Substitutional Mo on the Nb site at the maximum of the generalized stacking fault energy (GSFE) curve for 1/2[1-11] slip on the (110) plane in Nb in Im-3m, cubic was studied in PBEsol on r2SCAN geometries (remark: not checked against measurements), where its E_seg at the site nearest the fault plane, negative for binding equals 0.208 eV and its ΔE_seg (most favorable site near the fault, negative = segregation favored) equals -0.003 eV.
oxygen impurity at the (11-22)[1-100] symmetric tilt boundary in hexagonal close-packed ruthenium (1 solute atom per 0.95 nm²) was studied in GGA-PBEsol (remark: only its sign in r2SCAN was checked against measurements), where its solute-induced change in the work of separation per solute atom in the Rice-Wang model, solute staying where cleavage leaves it (negative = embrittling) equals -3.74 eV.